Calculated properties

At the r²SCAN-L level, B2 IrAl (under uniaxial strain of -0.75% in the [001] direction) shows a density of electronic states g(E) within roughly 0.2 eV on either side of the Fermi level of 0.293 states/eV per atom, a mean Fermi speed of 3.530 10⁵ m/s, a strain-induced change in total energy of 0.693 meV per atom and an applied uniaxial stress (σ > 0 for tension) of -1.961 GPa. According to HSE06, CaZr2Ir2 intermetallic (I4/mmm, no. 139) has a density of electronic states g(E) within roughly 0.2 eV on either side of the Fermi level of 0.542 states/eV per atom. At the PBEsol level, ScCu4In (F-43m) (+1.6% uniaxial strain along [001]) shows a density of electronic states g(E) within roughly 0.2 eV on either side of the Fermi level of 0.112 states/eV per atom, a strain-induced change in total energy of 1.629 meV per atom and an applied uniaxial stress (σ > 0 for tension) of 2.294 GPa. At the v2-sregTM level, the hafnium zirconium vanadium nitride Hf2ZrVN4 (P4mm, no. 99) (constrained to the Hf2ZrTiN4 lattice) shows a density of electronic states g(E) within roughly 0.2 eV on either side of the Fermi level of 0.396 states/eV per atom, a near-EF spin polarization of 30.50 % and a maximum atom-resolved spin moment of 1.767 Bohr magnetons. At the r²SCAN level, the molybdenum nitride Mo6N (P-31m, no. 162) shows a density of electronic states g(E) within roughly 0.2 eV on either side of the Fermi level of 0.821 states/eV per atom. At the AM05 level, the zirconium aluminum carbide ZrAlC (P4/nmm, no. 129) shows a density of electronic states g(E) within roughly 0.2 eV on either side of the Fermi level of 0.321 states/eV per atom. According to PBEsol, Si3CGe2 (I-4m2) (-3.6% uniaxial strain along [110], other dimensions held) has a density of electronic states g(E) within roughly 0.2 eV on either side of the Fermi level of 0.119 states/eV per atom, a strain-induced change in total energy of 11.64 meV per atom and an applied uniaxial stress (σ > 0 for tension) of -6.054 GPa. According to r²SCAN+rVV10, V6AlZn (Amm2) has a density of electronic states g(E) within roughly 0.2 eV on either side of the Fermi level of 0.869 states/eV per atom. At the WC level, Nb4InSiC2 (P-6m2, no. 187) shows a density of electronic states g(E) within roughly 0.2 eV on either side of the Fermi level of 0.452 states/eV per atom. At the HSE03+SOC level, Mo3Rh intermetallic (Pm-3n, no. 223) (constrained to the Nb3Rh lattice) shows a density of electronic states g(E) within roughly 0.2 eV on either side of the Fermi level of 1.286 states/eV per atom. According to r²SCAN+SOC, LaCuAl2Ga intermetallic (I4mm, no. 107) (-1.5% isotropic strain within the (001) plane) has a density of electronic states g(E) within roughly 0.2 eV on either side of the Fermi level of 0.267 states/eV per atom, a strain-induced change in total energy of 3.550 meV per atom and an average in-plane normal stress (+ tensile, − compressive) of -2.013 GPa. At the HSE06 level, Ge3S2Se2Te2 (P3m1, no. 156) (constrained to the Sn3S2Se2Te2 lattice) shows a density of electronic states g(E) within roughly 0.2 eV on either side of the Fermi level of 0.306 states/eV per atom. According to HSE06, Ru2Pt3 intermetallic (R-3m, no. 166) (+2.4% biaxial (0001) strain at constant perpendicular cell length) has a density of electronic states g(E) within roughly 0.2 eV on either side of the Fermi level of 0.867 states/eV per atom, a strain-induced change in total energy of 35.93 meV per atom and an average in-plane normal stress (+ tensile, − compressive) of 15.55 GPa. According to PBEsol, Zn2Ga2Sn intermetallic (P-3m1, no. 164) has a density of electronic states g(E) within roughly 0.2 eV on either side of the Fermi level of 0.387 states/eV per atom, an unscreened plasma energy averaged over polarisation directions of 9.290 eV, a free-carrier plasma energy in the ab plane of 8.625 eV, a c-axis unscreened plasma energy of 10.49 eV, a ρ × λ (directional average) of 7.694 10⁻¹⁶ Ω m² and a ρλ figure of merit for basal-plane transport of 8.857 10⁻¹⁶ Ω m². According to HSE06, the magnesium cobalt germanide MgCoGe (P4/nmm, no. 129) (+1.5% isotropic strain within the (001) plane) has a density of electronic states g(E) within roughly 0.2 eV on either side of the Fermi level of 0.312 states/eV per atom, a strain-induced change in total energy of 4.652 meV per atom and an average in-plane normal stress (+ tensile, − compressive) of 3.151 GPa. According to optB86b-vdW, Ru2RhNiAl4 intermetallic (Pmm2, no. 25) (under uniaxial strain of -3% in the [100] direction) (remark: doubtful: the average over energy may be far from the value at the Fermi level itself, and can even change the other way) has a density of electronic states g(E) within roughly 0.2 eV on either side of the Fermi level of 0.272 states/eV per atom.